DFT results

formula & symmetry & system & theory & remark & highest-frequency Γ mode without LO–TO splitting [cm-1] \\
\hline
Bi1 O2 Sc1 Te1 & I4mm & (110)-plane biaxial strain: -3%, cell clamped out of plane & DFT (PBEsol) & without LO-TO splitting & 527 \\
Hf2ZrNbO8 & Pmm2 & - & PET-OMat-S (machine-learned potential) & without LO-TO splitting & 668 \\
Ge3 Si5 & P-43m & uniaxial [110] strain of -0.75% & Tersoff (force field) & without LO-TO splitting & 502 \\
TaSiC2 & P3m1 & - & PET-OMat-S (machine-learned potential) & without LO-TO splitting & 776 \\